gas-phase reaction Ni(PMe3)4 → Ni(PMe3)3 + PMe3 by PBE0-D3(BJ) => r(Ni-P), leaving ligand, reactant geometry 2.123 angstrom, sum of Wiberg-Mayer bond orders to the leaving ligand 0.44, relaxed stretching force constant of the bond being broken 166 N/m, q_Bader(LG), reactant (LG = leaving group) 0.04 e, De (frozen fragment geometries) 194 kJ/mol